{"formula": "Pt₂GeSi", "sg": "Pmn2₁, No. 31", "case": "(100) face, slab thickness = 7.3 Å", "xc": "PW91", "workfunction [eV]": 4.85}
{"formula": "GaAl₄As₃Sb₂", "sg": "Cm, No. 8", "case": "neutral Al vacancy (next to 2 As and 2 Sb), 30-atom supercell, referenced to the pure elements", "xc": "RPBE", "remark": "doubtful: it includes the strain energy of another functional's geometry", "E_f [eV]": 2.36}
{"formula": "CsCaCl₃", "sg": "Cmmm, No. 65", "case": "Y-on-Ca substitution, ε_biaxial = -1.5%, strain plane (110) in the ordered-cell basis, Y doping level 25%", "xc": "LDA", "remark": "doubtful: the moment doesn't fit the electron count, so bands are partly filled on this k-mesh", "theoretical largest spacing between adjacent energy levels near the Fermi level [eV]": 4.821, "theoretical occupied-unoccupied gap [eV]": 0.000}
{"formula": "FeCoPt₂", "sg": "Pmmm, No. 47", "case": "(110) face, slab thickness = 4.4 Å", "xc": "PBEsol", "mean density of states in a window of roughly ±0.2 eV centred on EF [states/eV per atom]": 1.087, "DOS spin polarization near EF [%]": -52.55, "maximum spin magnetic moment on a single atom [Bohr magnetons]": 3.131}